Simulation summary

Formula, System, Functional, Remark, Segregation energy from the same sort of site in bulk Al3Sc (negative if bound) (most stable site) [eV]
S substituting for Sc at the Σ3 (112)[1-10] symmetric tilt grain boundary in L12 Al3Sc, 0.61 solute atoms per nm², DFT (r2SCAN), not checked against measurements, -1.98